Calculated properties

Task: estimate the r2SCAN+D3(BJ) result for mercury sulfide (HgS) in Pnma.
Answer: conduction-band effective mass 0.35 m_e
As measured, HgS (zinc blende, F-43m) has an electron mass of 0.05 m_e.

Task: estimate the DFT (r2SCAN) result for N4UW in P4/mmm (+1% equibiaxial strain in (001)).
Answer: lowest zone-center optical phonon frequency (negative if imaginary) -471.3 cm^-1